Simulation summary

Within r2SCAN, Sc2RhIn [Fm-3m, #225] is found to have a compression modulus of 107 GPa.
TlTb5Te4 [I4/m] was studied in r2SCAN, where its compression modulus equals 63 GPa.
Within r2SCAN, Pd6SnSbTe [I4mm, #107] is found to have a compression modulus of 113 GPa.
Within r2SCAN, GdSb2O4I [P4/mmm, #123] is found to have a compression modulus of 76 GPa.
La8Ir24AuGa15 [Cmm2, #35] was studied in r2SCAN, where its compression modulus equals 183 GPa.
Within r2SCAN, Nb5Ni4P4 [I4/m, #87] is found to have a compression modulus of 227 GPa.
In5SnSb3Te [P1, #1] was studied in r2SCAN, where its compression modulus equals 40 GPa.
Sc6Ga2O [Fm-3m, #225] was studied in r2SCAN, where its compression modulus equals 86 GPa.
TiW3 [Fm-3m, #225] was studied in r2SCAN, where its compression modulus equals 262 GPa.
Within r2SCAN, Tm2V3Ge4 [Pnma, #62] is found to have a compression modulus of 105 GPa.
Cu3InO6 [R-3m, #166] was studied in r2SCAN, where its compression modulus equals 55 GPa.
Nb25S48 [Cm, #8] was studied in r2SCAN, where its compression modulus equals 46 GPa.
Within r2SCAN, LaTaO4 [C2/c, #15] is found to have a compression modulus of 137 GPa.
Zr2Co2Pb [Cmmm, #65] was studied in r2SCAN, where its compression modulus equals 109 GPa.
Zr6Co2N [C2/m, #12] was studied in r2SCAN, where its compression modulus equals 123 GPa.
Within r2SCAN, L12 Cu3Ag [Pm-3m] is found to have a compression modulus of 142 GPa.
Ba5La3Te8 [R-3m] was studied in r2SCAN, where its compression modulus equals 40 GPa.
Within r2SCAN, ZrNF [R-3m, #166] is found to have a compression modulus of 184 GPa.
Within r²SCAN+rVV10, LiSr2Hg [Amm2, #38] is found to have a compression modulus of 22 GPa.
Cs2(NO2)(NO3) [Ima2] was studied in r²SCAN+rVV10, where its compression modulus equals 22 GPa.
Within r2SCAN, SrMgAu5 [I-4m2, #119] is found to have a compression modulus of 94 GPa.
Within r²SCAN+rVV10, YZrSb [I4/mmm, #139] is found to have a compression modulus of 80 GPa.
Zr2SiAs3 [P-4m2] was studied in r2SCAN, where its compression modulus equals 120 GPa.
Within r2SCAN, InIrO4 [Cmmm, #65] is found to have a compression modulus of 206 GPa.
Within r2SCAN, Cs5Au6 [Cmmm, #65] is found to have a compression modulus of 18 GPa.
Ni2AsTe2 [P6_3/mmc, #194] was studied in r²SCAN+rVV10, where its compression modulus equals 43 GPa.
Ca2SnSe4 [Pnma, #62] was studied in r2SCAN, where its compression modulus equals 36 GPa.
Y4GaN3 [P6_3/mmc, #194] was studied in r²SCAN+rVV10, where its compression modulus equals 126 GPa.
Within r2SCAN, Ge5F12 [P2_1/c, #14] is found to have a compression modulus of 15 GPa.
TlScF6 [R-3, #148] was studied in r²SCAN+rVV10, where its compression modulus equals 27 GPa.
Within r2SCAN, NiSi64 [R-3m, #166] is found to have a compression modulus of 98 GPa.
niccolite (NiAs) was studied in PBEsol, where its compression modulus equals 155 GPa.